Simulation summary

When a Cl atom (bonded to Ga of the surface) of reacted SiCl4 (split into Cl3Si (on Ga and N) and Cl (on Ga)) on bare GaN(10-10) (coverage 1.01 per nm²) is calculated with HSE06 ΔSCF on r2SCAN+rVV10 geometries (remark: its lab check passed, but had no case like this; other products may be lower), the core-level Cl 2p3/2 binding energy (from the vacuum level of the adsorbate-free surface, calibrated to one measured line) is 203.28 eV.
When the reaction O-GaCl2* + H2O → O-GaCl(OH)* + HCl (co-reactant's ligand exchange; following O-H* + GaCl3 → O-GaCl2* + HCl; the grafted Ga is bonded to one O and one OH of the surface) on α-cristobalite SiO2(101) with 4.9 single silanols per nm² (1.63 nm² cell) is calculated with rev-vdW-DF2//r2SCAN+rVV10 (remark: not checked against measurements), the adsorption energy before reaction (negative if bound) is -0.90 eV, the reaction energy (from the separated reactants to the separated products) is 0.44 eV, the reaction energy (from the separated reactants to the adsorbed products, before desorption) is 0.25 eV and the desorption energy of the gaseous product is 0.19 eV.
When the Co impurity in a Σ3 [1-10](112) symmetric tilt boundary of FCC Rh (substituting for Rh, 5.65 solute atoms per nm²) is calculated with LDA + Landauer transport (remark: the same calculation in r2SCAN missed its lab check on pure metals' clean boundaries; the functionals differ widely on the added resistance; what a magnetic solute adds depends strongly on the functional; may not be converged), the specific resistance of one spin channel alone (spin up) is 0.765 fΩ m² and the specific resistance of one spin channel alone (spin down) is 0.843 fΩ m².
We ran r2SCAN+rVV10//rev-vdW-DF2 on CH3OH* → CH3* + OH* on Mo(110) precovered with 6.2 I atoms/nm² (1.12 nm² cell) (remark: not checked against measurements) and found that its reaction energy (each species adsorbed separately) is -1.33 eV.
We ran detailed balance with unit sticking on RPBE//rev-vdW-DF2 on CH2CCHNCH2* on Al/Cu-terminated θ-CuAl2(101) (remark: the same calculation in rev-vdW-DF2 missed its lab check on binding energies) and found that its log10 of the desorption rate constant in s⁻¹ (200 °C) is 4.8, its log10 of the desorption rate constant in s⁻¹ (300 °C) is 7.4 and its log10 of the desorption rate constant in s⁻¹ (400 °C) is 9.2.
We ran ωB97M-V//ωB97X-D3(BJ) on the gas-phase ion-pair formation e⁻ + Ti(NMe2)2(OH)2 → Ti(NMe2)(OH)2⁻ + NMe2⁺ (rearranged) + e⁻ (remark: not checked against measurements; a ground state's spin is unsure) and found that its thermochemical threshold energy at 0 K is 8.62 eV.
When a bilayer of GaSe-type In2SeTe (Se-In-In-Te from the bottom) on GaSe-type In2SeTe (Te-In-In-Se from the bottom) midway between AbbA BccB and AbbA CaaC stacking (sites lettered from the bottom, anions in capitals) is calculated with LDA (remark: not checked against measurements), the energy relative to AbbA BccB stacking is 29.51 meV per unit cell and the interlayer spacing between the facing atomic planes is 2.956 Å.
We ran r2SCAN+rVV10 on HfS2, P-3m1 phase, with 2.08% of S replaced by N (6.2 × 10^20 cm^-3) (bulk layered crystal, periodic array of neutral dopants, at the undoped r2SCAN+rVV10 lattice, site symmetry 3m) (remark: not checked against measurements) and found that its mean nearest-neighbor distance of N is 2.039 Å, its displacement of N from the lattice site is 0.67 Å and its mean nearest-neighbor distance of the replaced atom in the undoped host is 2.539 Å.
We ran HSE on Sn_Ga–N_O in monoclinic Ga2O3 (in its lowest form at each charge) (remark: not checked against measurements) and found that its change in formation energy at a hydrostatic volume change of -1.5% (charge 0) is 153 meV, its change in formation energy at a hydrostatic volume change of +1.5% (charge 0) is -147 meV, its change in formation energy at -2% biaxial strain in the (001) plane (charge 0) is 313 meV, its change in formation energy at +2% biaxial strain in the (001) plane (charge 0) is -291 meV, its change in formation energy at -1% strain under uniaxial stress along [100] (charge 0) is 41 meV and its change in formation energy at +1% strain under uniaxial stress along [100] (charge 0) is -39 meV.
We ran HSE on W_Hf–Al_Hf in HfZrO4 (hafnium zirconium oxide) in Pc (polar orthorhombic phase, Hf and Zr in alternate (001) planes, charge 0, spin 1/2, about C1 symmetry, nucleus: W with 7 O at 1.89 to 2.29 Å, part of the defect and with the most spin) and found that its net spin on the atom (in its Voronoi cell) is 0.755 electrons, its net s spin on the atom (in its PAW sphere) is 0.041 electrons, its net p spin on the atom (in its PAW sphere) is 0.003 electrons and its net d spin on the atom (in its PAW sphere) is 0.737 electrons.
We ran PBEsol ΔSCF on r2SCAN geometries on an O atom (bonded to 1 Si at 1.58 Å and 1 Al at 1.74 Å with an angle of 142°; bonded to the added Al; 3.6 Å into the amorphous SiO2 from the electrode's outer plane) at Al on Si's site (3.0 Å into the amorphous SiO2 from the electrode's outer plane) in a stack of amorphous SiO2 sandwiched between W(110) electrodes with 1.8 additional O atoms/nm² (remark: atoms' shifts narrowly missed their lab check; one small model of the interface; the stack has a lower, rebuilt form; includes a wider rearrangement of the stack; the oxide's binding energies are probably too high) and found that its core-level O 1s binding energy (from the Fermi level, calibrated to one measured line) is 531.61 eV.
When a C atom (in C9H23HfN3; bonded to 2 H, N and C; one of 2 alike) of the adsorbed product of the step O-Hf(NEtMe)3* + O → O-Hf(NEtMe)2(NMeCHMe)* + OH (earlier: Hf(NEtMe)4 binds at O-H and loses NEtMe as HNEtMe) on hydroxylated monoclinic HfO2(-111) surface (2.3 terminal OH/nm², 2.3 bridging OH/nm²) (coverage 0.76 per nm²) is calculated with PBEsol ΔSCF on r2SCAN+rVV10 geometries (remark: its lab check passed, but had no case like this; the product may have lower forms), the core-level C 1s binding energy (from the vacuum level of the adsorbate-free surface, calibrated to one measured line) is 290.36 eV.